Calculated properties

| crystal | space group | method | volume [Å³ per atom] |
|---|---|---|---|
| Na3Co3MnO8 | R-3m, No. 166 | r2SCAN+U | 10.0 |
| Zr2Ir2Ga | Immm | DFT (r2SCAN) | 18.0 |